{"compound": "bare (0001) face of ruthenium", "system": "reaction AlMe3 → C3H8Al* + H* (by C-H scission; AlMe3 = trimethylaluminium) at a full inhibitor layer of butanethiol (bound by BuSH → C4H9S* + ½ H2; 5.7 per nm²), less one molecule per cell,, at a gas pressure of 10 Pa, in a 1.57 nm² simulation cell", "method": "transition-state theory on optB88-vdW//r2SCAN+rVV10", "remark": "not checked against measurements; from a constrained structure, not a true saddle; the top may be a constrained point on the way into the layer; with estimated vibrations", "Arrhenius activation energy Ea with the adsorbed state as initial state, T = 250 °C [eV]": 0.30, "log10 of the rate constant from the adsorbed state in s⁻¹ at 250 °C": 7.6, "log10 of the reaction probability per impingement at T = 250 °C": -4.0}
{"compound": "bare (110) face of tungsten", "system": "reaction Ru(tmm)(CO)3 → C7H5O3Ru* + H* (by C-H scission; Ru(tmm)(CO)3 = tricarbonyl(trimethylenemethane)ruthenium) at a full inhibitor layer of aniline (bound by aniline → C6H6N* + ½ H2; 2.0 per nm²), at a gas pressure of 10 Pa, in a 1.48 nm² simulation cell", "method": "transition-state theory on rev-vdW-DF2//r2SCAN+rVV10", "remark": "not checked against measurements; with estimated vibrations", "Arrhenius activation energy Ea with the adsorbed state as initial state, T = 250 °C [eV]": 3.55, "log10 of the rate constant from the adsorbed state in s⁻¹ at 250 °C": -21.1, "log10 of the reaction probability per impingement at T = 250 °C": 0.0}
{"compound": "pristine TiN(100)", "system": "reaction MoOCl4 → MoOCl3* + Cl* at a full inhibitor layer of acetylacetone (enol) (bound by Hacac → C5H7O2* + ½ H2; 3.4 per nm²), at a gas pressure of 10 Pa, in a 1.78 nm² simulation cell", "method": "transition-state theory on optB88-vdW//r2SCAN+rVV10", "remark": "not checked against measurements; each molecule is taken to wait as the bound ion; its electronic state is in doubt; the adsorbed precursor is ionized, so this holds only at about one per cell; with estimated vibrations", "Arrhenius activation energy Ea with the adsorbed state as initial state, T = 400 °C [eV]": 1.64, "log10 of the rate constant from the adsorbed state in s⁻¹ at 400 °C": -1.4, "log10 of the site-normalised forward rate (s⁻¹) at 400 °C, reverse step neglected": -1.4}
{"compound": "amorphous Si3N4 with 4.3 NH2 and 4.3 NH per 100 Å² of surface", "system": "reaction NH2* + phenol → OPh* + NH3, at a gas pressure of 10 Pa, in a 1.16 nm² simulation cell", "method": "transition-state theory on rev-vdW-DF2//r2SCAN+rVV10", "remark": "this method missed its lab check on sticking probabilities; its edge-sharing tetrahedra may be unusually reactive; one patch of a glass that a learned potential made; the slab has a lower form; with estimated vibrations", "Arrhenius activation energy Ea with the adsorbed state as initial state, T = 250 °C [eV]": 1.13, "log10 of the rate constant from the adsorbed state in s⁻¹ at 250 °C": 1.5, "log10 of the back-reaction rate constant in s⁻¹ at 250 °C": 0.2, "log10 of the reaction probability per impingement at T = 250 °C": -7.4}
{"compound": "methylated amorphous SiO2 (a model of SiOCH), with 2.8 Si-CH3 and 1.4 OH per nm², carrying the product of O-H* + Ru(PhEt)(Et-chd) → O-Ru(PhEt)(Et-chd·H)*", "system": "reaction Ru(PhEt)(Et-chd·H)* + H2 → Ru(Et-chd·H)(H2)* + PhEt (with further changes of bonds), at a gas pressure of 10 Pa, in a 1.45 nm² simulation cell", "method": "transition-state theory on rev-vdW-DF2//r2SCAN+rVV10", "remark": "not checked against measurements; a lower path may exist; a structure isn't fully relaxed; an unconfirmed saddle; one patch of a glass that a learned potential made; the saddle may be that of another motion; the slab may have a lower form; with estimated vibrations", "Arrhenius activation energy Ea with the adsorbed state as initial state, T = 250 °C [eV]": 1.21, "log10 of the rate constant from the adsorbed state in s⁻¹ at 250 °C": -2.0, "log10 of the reaction probability per impingement at T = 250 °C": -14.0}
{"compound": "a-Al2O3 slab with 7.2 surface OH per nm²", "system": "reaction O-H* + MoCl5 → O-MoCl4* + HCl at a full inhibitor layer of CF3COOH (bound by CF3COOH + OH* → C2O2F3* + H2O; 3.6 per nm²), at a gas pressure of 10 Pa, in a 1.11 nm² simulation cell", "method": "transition-state theory on rev-vdW-DF2//r2SCAN+rVV10", "remark": "not checked against measurements; one patch of a glass that a learned potential made; the slab has a lower form; with estimated vibrations", "Arrhenius activation energy Ea with the adsorbed state as initial state, T = 400 °C [eV]": 2.09, "log10 of the rate constant from the adsorbed state in s⁻¹ at 400 °C": -2.5, "log10 of the back-reaction rate constant in s⁻¹ at 400 °C": 6.2, "log10 of the reaction probability per impingement at T = 400 °C": -18.4}
{"compound": "a-HfO2 slab with 6.7 surface OH per nm²", "system": "reaction O-H* + Hf(NMe2)4 → O-Hf(NMe2)3* + HNMe2 (Hf(NMe2)4 = tetrakis(dimethylamido)hafnium) at a full inhibitor layer of iodoethane (bound by EtI → C2H5* + I*; 1.7 per nm²), less one molecule per cell,, at a gas pressure of 10 Pa, in a 1.19 nm² simulation cell", "method": "transition-state theory on HSE06-D3(BJ)//r2SCAN+rVV10", "remark": "not checked against measurements; one patch of a glass that a learned potential made; other bonds change too; with estimated vibrations", "Arrhenius activation energy Ea with the adsorbed state as initial state, T = 250 °C [eV]": 0.48, "log10 of the rate constant from the adsorbed state in s⁻¹ at 250 °C": 8.5, "log10 of the back-reaction rate constant in s⁻¹ at 250 °C": 4.8, "log10 of the reaction probability per impingement at T = 250 °C": 0.0}
{"compound": "Si(100)-(2×1) with two H per dimer, one on each dimer atom", "system": "reaction Si-H* + SiHCl3 → Si-Cl* + SiH2Cl2, at a gas pressure of 10 Pa, in a 1.18 nm² simulation cell", "method": "transition-state theory on ωB97M-V//r2SCAN+rVV10", "remark": "r2SCAN+rVV10 missed its lab check on sticking probabilities", "Arrhenius activation energy Ea with the adsorbed state as initial state, T = 250 °C [eV]": 1.73, "log10 of the rate constant from the adsorbed state in s⁻¹ at 250 °C": -4.2, "log10 of the back-reaction rate constant in s⁻¹ at 250 °C": -3.7, "log10 of the reaction probability per impingement at T = 250 °C": -17.5}
{"compound": "bare (111) face of copper", "system": "reaction [C2H3O2]* + Hf(MeCp)2Me(OMe) → Me* + [C2H3O2]Hf(MeCp)2(OMe)* (Hf(MeCp)2Me(OMe) = methoxo(methyl)bis(methylcyclopentadienyl)hafnium) at a full inhibitor layer of acetic acid (bound by AcOH → C2H3O2* + ½ H2; 6.7 per nm²), at a gas pressure of 10 Pa, in a 1.48 nm² simulation cell", "method": "transition-state theory on r2SCAN+rVV10", "remark": "not checked against measurements; a higher saddle may lie on the way; an unconfirmed saddle; with estimated vibrations", "Arrhenius activation energy Ea with the adsorbed state as initial state, T = 250 °C [eV]": 2.43, "log10 of the first-order pre-exponential factor for reaction of the adsorbed species in s⁻¹ at 250 °C": 11.6, "log10 of the rate constant from the adsorbed state in s⁻¹ at 250 °C": -11.9, "log10 of the reaction probability per impingement at T = 250 °C": -26.0}
{"compound": "bare (110) face of molybdenum", "system": "reaction MoCl5 → MoCl4* + Cl* at a full inhibitor layer of 1-hexyne (bound by BuCCH → C6H9* + ½ H2; 5.9 per nm²), at a gas pressure of 10 Pa, in a 1.54 nm² simulation cell", "method": "transition-state theory on rev-vdW-DF2//r2SCAN+rVV10", "remark": "not checked against measurements; a structure isn't fully relaxed; from a constrained structure, not a true saddle; the adsorbed precursor is ionized, so this holds only at about one per cell; the top may be a constrained point on the way into the layer; with estimated vibrations", "Arrhenius activation energy Ea with the adsorbed state as initial state, T = 400 °C [eV]": 3.75, "log10 of the rate constant from the adsorbed state in s⁻¹ at 400 °C": -16.1}
{"compound": "amorphous Ta2O5 with 4.7 OH per nm²", "system": "reaction C4H12NOSi* + H2O → C4H13NOSi + OH* at a full inhibitor layer of bis(dimethylamino)dimethylsilane (bound by SiMe2(NMe2)2 + H* → SiC4H12N* + C2H7N; 3.1 per nm²), 1.27 nm² cell, gas at 10 Pa", "method": "transition-state theory on rev-vdW-DF2//r2SCAN+rVV10", "remark": "r2SCAN+rVV10 missed its lab check on layers' densities and losses; a lower path may exist; one patch of a glass that a learned potential made; the products lie above the transition state; the slab has a lower form", "Arrhenius activation energy Ea with the adsorbed state as initial state, T = 250 °C [eV]": 0.62, "log10 of the rate constant from the adsorbed state in s⁻¹ at 250 °C": 6.8, "log10 of the reaction probability per impingement at T = 250 °C": -6.3}
{"compound": "Si0.5Ge0.5(100)-(2×1), with one H on each dimer atom", "system": "reaction Mo(CO)6 → Mo(CO)5* + CO, 1.22 nm² cell, gas at 10 Pa", "method": "transition-state theory on optB88-vdW//r2SCAN+rVV10", "remark": "r2SCAN+rVV10 missed its lab check on sticking probabilities; one random arrangement of the alloy", "Arrhenius activation energy Ea with the adsorbed state as initial state, T = 250 °C [eV]": 1.30, "log10 of the rate constant from the adsorbed state in s⁻¹ at 250 °C": 1.2, "log10 of the back-reaction rate constant in s⁻¹ at 250 °C": 5.0, "log10 of the reaction probability per impingement at T = 250 °C": -11.4}
{"compound": "amorphous WO3 with 4.1 OH per nm² (a model of tungsten's native oxide)", "system": "reaction OH* + H2 → H* + H2O, 1.46 nm² cell, gas at 10 Pa", "method": "transition-state theory on r2SCAN+rVV10", "remark": "this method missed its lab check on barriers; an upper limit; from a constrained structure, not a true saddle; one patch of a glass that a learned potential made; with estimated vibrations", "Arrhenius activation energy Ea with the adsorbed state as initial state, T = 250 °C [eV]": 1.64, "log10 of the first-order pre-exponential factor for reaction of the adsorbed species in s⁻¹ at 250 °C": 12.3, "log10 of the rate constant from the adsorbed state in s⁻¹ at 250 °C": -3.5, "log10 of the reaction probability per impingement at T = 250 °C": -16.8}
{"compound": "bare C54-TiSi2(001)", "system": "reaction Hf(NMe2)4 → C8H23HfN4* + H* (by C-H scission; Hf(NMe2)4 = tetrakis(dimethylamido)hafnium) at a full inhibitor layer of pyridine (bound by pyridine → C5H4N* + H*; 3.8 per nm²), 1.57 nm² cell, gas at 10 Pa", "method": "transition-state theory on rev-vdW-DF2//r2SCAN+rVV10", "remark": "not checked against measurements; the slab has a lower form; with estimated vibrations", "Arrhenius activation energy Ea with the adsorbed state as initial state, T = 250 °C [eV]": 2.31, "log10 of the rate constant from the adsorbed state in s⁻¹ at 250 °C": -14.2, "log10 of the back-reaction rate constant in s⁻¹ at 250 °C": 3.3, "log10 of the reaction probability per impingement at T = 250 °C": -28.6}
{"compound": "hydroxylated wurtzite ZnO(0001) (5.6 bridging OH/nm²)", "system": "reaction O-H* + Hf(NMe2)4 → O-Hf(NMe2)3* + HNMe2 (Hf(NMe2)4 = tetrakis(dimethylamido)hafnium), at a gas pressure of 10 Pa, in a 1.08 nm² simulation cell", "method": "transition-state theory on HSE06-D3(BJ)//r2SCAN+rVV10", "remark": "r2SCAN+rVV10 missed its lab check on sticking probabilities; crowded by its periodic images; includes a rearrangement of the surface; the polar slab has an unscreened field", "Arrhenius activation energy Ea with the adsorbed state as initial state, T = 250 °C [eV]": 0.38, "log10 of the rate constant from the adsorbed state in s⁻¹ at 250 °C": 8.7}